DFT results

## RbTaSBr4 [C2]
rVV10 results
ΔHf: -1.43 eV/atom

## MgCdZn3Te5 [R3m]
r2SCAN+rVV10 results
ΔHf: -0.60 eV/atom

## Pb3HgS2Se2 [R3m]
LDA results
ΔHf: -0.45 eV/atom

## Ge5SSe3Te [I4mm]
rVV10 results
remark: doubtful: it includes the strain energy of another functional's geometry
ΔHf: -0.23 eV/atom

## W3V2C5 [P-6m2]
optB86b-vdW results
ΔHf: -0.21 eV/atom

## Ta4CP [C2/m]
GAM results
remark: doubtful: it includes the strain energy of another functional's geometry
ΔHf: -0.12 eV/atom

## Ti4NiZn [P4/mmm]
LDA results
remark: doubtful: it includes the strain energy of another functional's geometry
ΔHf: -0.24 eV/atom

## ZrNbGa2Sb2 [P4mm]
PET-OMat-S (machine-learned potential) results
ΔHf: -0.34 eV/atom